Compound, Symmetry, Case, Theory, Calculated E_P at the smallest direct gap [eV]
BaBiO2I, Cmcm, "gap: HSE06, wavelength: 589, thickness: 500", r2SCAN+rVV10, 0.02
Lu2MgSe4, Fd-3m, "gap: HSE06, wavelength: 589, thickness: 500", r2SCAN+rVV10, 0.12
spinel magnesium indium selenide, -, "gap: G0W0, wavelength: 480, thickness: 500", r2SCAN+rVV10, 0.00
potassium hafnium sulfide K2HfS3, C2/m, "gap: HSE06, wavelength: 589, thickness: 500", r2SCAN, 0.07